{"formula": "Cs₂NaLuI₆", "sg": "Fm3̄m", "xc": "r2SCAN+rVV10", "band centre from the valence band top (filled shells, I 5p) [eV]": -1.28}
{"formula": "Sc₃SnS₆", "sg": "R3̄", "xc": "r2SCAN meta-GGA", "mean Bader basin volume (Sc) [Å³]": 10.9, "mean Bader basin volume (Sn) [Å³]": 17.0, "mean Bader basin volume (S) [Å³]": 29.0}